| Compound | Case | Theory | Remark | Result |
|---|---|---|---|---|
| monoclinic HfO2 | sulfur-for-oxygen substitution adjacent to an oxygen vacancy, at O sites with 3 Hf neighbors (average 2.08 Å) and 3 Hf neighbors (average 2.08 Å), spin moment 1 μB in the +3 charge state and 0 μB in the +2 charge state, with the +3 charge state in a metastable structure | HISS | it has rearranged away from the named sites; one charge is never the lowest (negative U) | generalised configuration coordinate offset ΔQ between the +3 and +2 charge states 3.33 amu^½ Å; largest single-atom relaxation between charge states +3 and +2 0.22 Å |
| the reaction CH2* → CH* + H* on Si/Ti-terminated Ti5Si3(0001) | - | optB88-vdW//rev-vdW-DF2 | not checked against measurements; the program warned about an electronic state | reaction energy for separately adsorbed reactants and products -1.02 eV |
| gas-phase metathesis reaction Sn(N(CH3)2)4 + Al(CH3)3 ⟶ Sn(N(CH3)2)3(CH3) + Al(N(CH3)2)(CH3)2 | - | r²SCAN-D4//ωB97X-D3(BJ) | not checked against measurements | Δ_rH(298 K) -82.5 kJ mol⁻¹ |
| homogeneous gas reaction in which RuCl4 and SiH(CH3)3 swap ligands to yield RuHCl3 and SiCl(CH3)3 | - | ωB97M-V//ωB97X-D3(BJ) | not checked against measurements; a ground state's spin is unsure | H(TS) − H(separated reactants) at 298 K on the singlet (S = 0) surface 24.1 kJ mol⁻¹ |